Mg4AgCu (I422), (100) surface, 13.0 Å film / DFT-HSE06 / DOS within ~0.2 eV of E$_F$: 0.387 states/eV per atom
Ir$_2$CoGe$_4$, (110)-oriented slab, around 10 Å in thickness, indices relative to the ordered structure's axes, outermost Ge exchanged for Al / DFT-HSE06 / DOS within ~0.2 eV of E$_F$: 0.378 states/eV per atom
ZrAuIn (P-62m), (10-10) surface, 18.7 Å film / HISS / DOS within ~0.2 eV of E$_F$: 0.412 states/eV per atom
RuPdZnGa (#216) / DFT-PBEsol / DOS within ~0.2 eV of E$_F$: 0.346 states/eV per atom / Fermi-surface average of v$_F$: 6.185 10⁵ m/s / G$_{VRH}$: 87.32 GPa / E$_{Hill}$: 228.5 GPa / elastic modulus C$_{11}$: 285.1 GPa / elastic modulus C$_{12}$: 155.3 GPa
Zr$_2$Ta$_3$Si$_4$(010) slab (#14), film thickness 13.6 Å / r2SCAN+SOC / DOS within ~0.2 eV of E$_F$: 0.429 states/eV per atom
L12 NbRh$_3$(311) slab, film thickness 7.0 Å / vdW-DF3-opt1 / DOS within ~0.2 eV of E$_F$: 1.079 states/eV per atom
Mg$_2$PdSn$_2$, (101)-oriented slab, around 9 Å in thickness, indices relative to the ordered structure's axes, outermost Mg exchanged for Cd / DFT-PBEsol / DOS within ~0.2 eV of E$_F$: 0.242 states/eV per atom
AgAuPdSn(110) slab (#216), film thickness 9.2 Å / HISS (remark: doubtful) / DOS within ~0.2 eV of E$_F$: 0.228 states/eV per atom
PdNi (#12) / DFT-PBEsol / DOS within ~0.2 eV of E$_F$: 1.532 states/eV per atom / Fermi-surface average of v$_F$: 2.353 10⁵ m/s / spin polarization around the Fermi energy: -77.10 % / largest on-site spin moment: 0.784 μ_B
CoTi$_2$Se$_4$ (#12) / DFT-PBEsol / DOS within ~0.2 eV of E$_F$: 0.602 states/eV per atom / spin polarization around the Fermi energy: -12.70 % / largest on-site spin moment: 0.349 μ_B
Hf3Cu (P4/mmm), (110) surface, 4.4 Å film / DFT-HSE06 / DOS within ~0.2 eV of E$_F$: 0.624 states/eV per atom
alpha-Co(0001) slab (#194), film thickness 17.9 Å / DFT-PBEsol / DOS within ~0.2 eV of E$_F$: 0.868 states/eV per atom / spin polarization around the Fermi energy: -63.69 % / largest on-site spin moment: 1.682 μ_B / E$_{MAE}$ (easy axis > 0): 0.021 meV/atom / magnetocrystalline anisotropy constant times film thickness, K·t (positive for an easy axis): 0.582 mJ/m² / m$_L$ (most magnetic element): 0.071 μ_B